Calculations on a Zn atom (bonded to 5 O at 1.95 to 2.14 Å) in InGaZnO4 quenched into the amorphous state at 270 K ps⁻¹ (quenched sample no. 7, free of defects) with HSE06 on r²SCAN geometries (remark: such values missed their lab check; a learned potential made the glass) yield a quadrupole coupling C_Q of ⁶⁷Zn of -6.6 MHz.